Computed values

At the r²SCAN molecular dynamics level, the recoil ejection of Ge(SH) from the surface of Ge(100)-(2×1), with one SH and one H on each dimer, and every SH on the same side of the row (Ge(SH) with 3 Ge-Ge bonds to the surface given 6.926 eV of translational energy straight out along the normal, its Ge starting 2.38 Å under the highest atom, single run in a 1.28 nm² cell at 0 K) shows a peak force opposing Ge(SH) ejection of 3.49 eV/Å, a height gain of the Ge(SH) at peak restoring force of 0.970 Å, an outgoing polar angle θ_out of Ge(SH) at the point of escape of 35 deg, an in-plane centre-of-mass kinetic energy of the Ge(SH) group as it comes free of 0.24 eV, a rotation-vibration kinetic energy of the Ge(SH) fragment as it breaks free of the surface of 0.26 eV and an Ek(slab) when the Ge(SH) gets clear of the surface of 0.62 eV.